DFT results

MgIr4Si6 (space group I-42m, #121)
functional: DFT-r2SCAN
mean Mg Bader volume: 6.0 Å3
mean Ir Bader volume: 24.0 Å3
mean Si Bader volume: 12.2 Å3

Sc9InAl2 (space group P4/mmm, #123)
functional: DFT-r2SCAN
In atomic magnetic moment μ(In): -0.07 μ_B
Al atomic magnetic moment μ(Al): -0.06 μ_B

Nb2CrMn (space group P4/mmm, #123)
functional: DFT-r2SCAN
spectral reflectance R(λ) at 450 nm: 61 %
spectral reflectance R(λ) at 550 nm: 59 %
spectral reflectance R(λ) at 633 nm: 57 %
spectral reflectance R(λ) at 650 nm: 56 %

Li4Hg (space group I4/m)
functional: DFT-r2SCAN
hyperbolic bandwidth: 0.00 eV
absorptive part ε2 of the interband dielectric function averaged from 800 to 2500 nm: 26

Ni3PtTe8 (space group C2/m, #12)
functional: r²SCAN+rVV10
ρλ along the worst axis: 19.3 ×10⁻¹⁶ Ω m²

V2O5 (divanadium pentoxide) (space group Pnma, #62)
functional: r²SCAN+rVV10
effective mass of electrons: 3.80 m₀

cubic lithium zinc antimonide
functional: GW (G0W0@r²SCAN)
calculated minimum vertical gap between the valence and conduction bands: 1.63 eV
quasi-particle pole strength at the valence band top: 0.78
quasiparticle weight at the conduction band minimum: 0.79
calculated band gap including spin-orbit coupling: 1.32 eV
calculated Eg^dir (with SOC): 1.42 eV

Ag6InGa2 (space group P-1, #2)
functional: DFT-r2SCAN
Drude plasma energy ħΩ_p: 5.92 eV
RMS Fermi velocity: 10.3 ×10⁵ m/s
resistivity–mean free path product (ρλ): 15.4 ×10⁻¹⁶ Ω m²
lowest plasma frequency ωp: 5.24 eV
maximum plasma frequency: 6.83 eV
product of bulk resistivity and mean free path (ρ0λ) along the optimal axis: 11.9 ×10⁻¹⁶ Ω m²

K2Fe(HPO4)(H2PO4)F2 (space group P2_1, #4)
functional: DFT-HSE06
calculated minimum vertical gap between the valence and conduction bands: 4.36 eV

Sc3CuAl2 (space group P4/mmm, #123)
functional: DFT-r2SCAN
shortest Sc–Cu distance: 2.79 Å
shortest Sc–Al distance: 2.95 Å

ScTa2Ru2 (space group Cmcm, #63)
functional: DFT-r2SCAN
average net Bader charge per Sc atom: 1.50 e
average net Bader charge per Ta atom: 0.66 e
average net Bader charge per Ru atom: -1.41 e

YPdSi (space group Imm2, #44)
functional: DFT-r2SCAN
Drude plasma energy ħΩ_p: 3.08 eV
RMS Fermi velocity: 4.51 ×10⁵ m/s
resistivity–mean free path product (ρλ): 25.8 ×10⁻¹⁶ Ω m²
lowest plasma frequency ωp: 2.04 eV
maximum plasma frequency: 4.18 eV
product of bulk resistivity and mean free path (ρ0λ) along the optimal axis: 13.1 ×10⁻¹⁶ Ω m²